PBEsol on HSE06 geometries gives interstitial aluminum in Si (charge +2, spin 1/2, about Td symmetry, nucleus: Si with 4 Si at 2.35 to 2.36 Å, 9.73 Å from the atom with the most spin, mean of 12 alike) (remark: another electronic state than HSE06's; not a gapped ground state in this method; the isotropic part lacks core polarization) a ²⁹Si Fermi contact term of 0.07 MHz and a b(²⁹Si) (A∥ = a + 2b) of -0.03 MHz.
HSE06 predicts that a phosphorus-on-nitrogen substitution in beta-Si₃N₄ (P6₃/m, no. 176) (charge -1, spin 1/2, on the N site with 3 Si at a mean 1.74 Å, about C1 symmetry, nucleus: Si with 4 N at 1.72 to 1.80 Å and 1 Si at 2.45 Å, 2.45 Å from the atom with the most spin) (remark: this charge is never the stable one; the isotropic part lacks core polarization) has a ²⁹Si Fermi contact term of -35.6 MHz and a b(²⁹Si) (A∥ = a + 2b) of -17.4 MHz.
DD-PBE0 on HSE06 geometries gives an oxygen-on-carbon substitution in 4H-SiC (P6₃mc, no. 186) (4H polytype, charge +1, spin 1/2, on the hexagonal site of C, about Cs symmetry, nucleus: Si with 4 C at 1.88 to 1.89 Å, 3.09 Å from the atom with the most spin, mean of 2 alike) (remark: the isotropic part lacks core polarization) a ²⁹Si Fermi contact term of -32.2 MHz and a b(²⁹Si) (A∥ = a + 2b) of -1.19 MHz.
HSE06 predicts that Cu on Si's site in α-quartz SiO2 (P3221) (charge -1, spin 1, about C2 symmetry, nucleus: Si with 4 O at 1.59 to 1.63 Å, 3.11 Å from the atom with the most spin, mean of 2 alike) (remark: the isotropic part lacks core polarization) has a ²⁹Si Fermi contact term of -1.37 MHz and a b(²⁹Si) (A∥ = a + 2b) of -1.25 MHz.
HSE06 gives a germanium vacancy paired with interstitial fluorine in zincblende Si₀.₅Ge₀.₅ (an ordered alloy, charge -2, spin 1/2, about Cs symmetry, nucleus: Si with 4 Ge at 2.40 Å, 6.13 Å from the atom with the most spin, mean of 2 alike) (remark: the isotropic part lacks core polarization) a ²⁹Si Fermi contact term of -11.2 MHz and a b(²⁹Si) (A∥ = a + 2b) of -1.21 MHz.
r²SCAN on HSE06 geometries gives an aluminum-on-silicon substitution in sinoite (Si₂N₂O) (charge +1, spin 1, about C1 symmetry, nucleus: Si with 1 O at 1.61 Å and 3 N at 1.70 to 1.76 Å, 1.76 Å from the atom with the most spin) (remark: the isotropic part lacks core polarization) a ²⁹Si Fermi contact term of 11.8 MHz and a b(²⁹Si) (A∥ = a + 2b) of -0.25 MHz.